{"formula": "α-cristobalite SiO₂(101) with single silanols (one OH per surface Si) at 4.9 per nm²", "case": "reaction O-Ni(C5H5)* + NH3 → O-Ni(NH2)* + CpH (co-reactant's ligand exchange; following O-H* + NiCp2 → O-Ni(C5H5)* + CpH; the grafted Ni is bonded to one O of the surface), 1.63 nm² supercell", "xc": "transition-state theory on ωB97M-V//r2SCAN+rVV10", "remark": "r2SCAN+rVV10 missed its lab check on barriers; the products lie above the transition state", "log10(k/s⁻¹) from the adsorbed state at 400 °C": -3.3}